Simulation summary

Compound & System & Theory & Remark & Average F–Si ICOHP of added F bonded to 1 Si [eV] & ICOBI bond index of the F–Si bonds, averaged over added F with Si coordination number 1 \\
\hline
partially F-substituted Si(111):H (one H per top Si atom, 7.8 H nm⁻² exchanged for F) & surface area of 1.15 nm² per cell & r²SCAN+rVV10 & from a provisional projection & -8.14 & 0.67 \\
α-quartz SiO₂(0001) with 9.7 geminal silanols per nm², after replacing 6.3 OH per nm² by F & surface area of 1.44 nm² per cell & r²SCAN+rVV10 & from a provisional projection & -9.09 & 0.68 \\